Simulation summary

A (001)-oriented film of Co1 Cr3 (slab thickness ca. 8 Å, Miller indices {110} referred to the underlying cubic lattice) was studied in DFT-LDA (remark: doubtful), where its total magnetic moment per atom equals 0.43 μB per atom.
Ag substituting for Pd (site 3 of 3) in La2Pd4GaAs3 (space group C222) (1 in 12) was studied in GGA-PBEsol, where its DOS within ~0.4 eV of EF equals 0.460 states/eV per atom.